Calculated properties

Calculations on Br5 Cd2 Cs3 I2 (I4/mmm, #139) with HSE06, on the structure from r2SCAN+rVV10, of the electrons alone, at long wavelengths yield a refractive index from the HSE06 hybrid functional of 1.866 and a HSE06 birefringence of 0.014.
With GGA-PBEsol, we obtain for Ba2Ru2Ge (Immm) a magnetization M of 0.0 μB per atom.
With r²SCAN, we obtain for BaGeF6 (barium hexafluorogermanate) (R-3m, #166) (remark: without LO-TO splitting) a highest optical phonon frequency at Γ of 622 1/cm.
Calculations on Br2 H2 Th1 (P-3m1, #164) with PBEsol's bands and phonons, by Fröhlich's formula yield a Fröhlich coupling constant α of the more strongly coupled carrier of 2.8.